Simulation summary

formula  case  functional  remark  initial-state O 1s binding energy relative to the average for oxygen in the defect-free film [eV]  defect-induced initial-state shift in the O 1s binding energy of the same atom [eV]
amorphous InGaZnO4 of low density (5.24 g/cm³)  O atom (bonded to 2 In and 2 Zn; 3.78 Å from the defect) at interstitial H (charge +1; as a hydroxyl; nearest metals Ga at 2.4 Å, In at 2.6 Å, Zn at 3.2 Å, Zn at 3.4 Å and Ga at 3.8 Å)  r²SCAN  not checked against measurements; a learned potential made the glass; the structure isn't a minimum in HSE06; without the cell's charged background, about 0.2 eV higher per unit of positive charge; with the core hole its sign may differ  -0.27  -0.06